DFT results

Formula; Case; Functional; Remark; Result
bare Ru(0001) slab; inhibitor layer of iodoethane (bound by EtI → C2H4* + I* + ½ H2), simulation cell cross-section 1.57 nm²; RPBE//r2SCAN+rVV10; "r2SCAN+rVV10 missed its lab check on layers' densities and losses; the first product reacted further"; full-layer coverage, until sites run out or further molecules gain over 1.9 eV less than the first 2.5 molecules per nm²
Al2O3 (amorphous, 7.2 surface F per nm²); inhibitor layer of (dimethylamino)trimethylsilane (bound by SiMe3(NMe2) → SiMe3(NMe2)*), simulation cell cross-section 1.11 nm²; ωB97M-V//r2SCAN+rVV10; "r2SCAN+rVV10 missed its lab check on layers' densities and losses; one more molecule would fit; one patch of a glass that a learned potential made; the slab has a lower form"; full-layer coverage, until sites run out or further molecules gain over 0.5 eV less than the first 0.9 molecules per nm²